At the hybrid DFT (HSE06) level, Al on Zn's site in zinc-blende ZnSe [F-43m] (in its lowest form at each charge) (remark: not checked against measurements) shows a defect relaxation volume in charge state +1 at E_F = E_VBM of 3.0 Å³, a defect relaxation volume in charge state +1 at E_F = E_CBM of 14.6 Å³, a gradient of formation energy against tensile biaxial strain, (001) plane, charge +1, p-type limit (E_F at VBM) of -10 meV/% and a strain sensitivity of the charged-state formation energy at the VBM, q = +1, uniaxial tensile stress along [110], signed per unit tensile strain of -5 meV/%.